HSE06 predicts that cation–anion codoped Pca2₁ ZrO2 (La on 6.25% of cation sites, Cl on 3.12% of anion sites) (zero stress, single Zr30La2O62Cl2 SQS, single domain, axis 1 ∥ long axis, axis 3 ∥ P (fluorite reference)) (remark: not checked against measurements) has a second-order elastic constant C44 of 80 GPa, a second-order elastic constant C55 of 73 GPa and a second-order elastic constant C66 of 103 GPa.

r²SCAN+rVV10 predicts that cation–anion codoped Pca2₁ Hf0.5Zr0.5O2 (Ga on 3.12% of cation sites, F on 1.56% of anion sites) (zero stress, single Zr16Hf15GaO63F SQS, single domain, axis 1 ∥ long axis, axis 3 ∥ P (fluorite reference)) (remark: not checked against measurements) has a second-order elastic constant C44 of 86 GPa, a second-order elastic constant C55 of 87 GPa and a second-order elastic constant C66 of 127 GPa.

PBEsol gives Sn-substituted Pca2₁ ZrO2, 6.25% of cation sites ((001) thin film under 0% epitaxial strain, equal biaxial, one Zr30Sn2O64 SQS supercell, single-domain, Cartesian 1 along the longest lattice vector of the polar cell, 3 along +P with fluorite as the zero of polarization) (remark: not checked against measurements) a second-order elastic constant C44 of 81 GPa, a second-order elastic constant C55 of 77 GPa and a second-order elastic constant C66 of 117 GPa.

r²SCAN+rVV10 gives vacancy-compensated Tb-doped Pca2₁ HfO2, Tb on 6.25% of cation sites and vacancies on 1.56% of O sites (zero stress, single Hf30Tb2O63 SQS, single domain, axis 1 ∥ long axis, axis 3 ∥ P (fluorite reference)) (remark: not checked against measurements) a second-order elastic constant C44 of 92 GPa, a second-order elastic constant C55 of 86 GPa and a second-order elastic constant C66 of 125 GPa.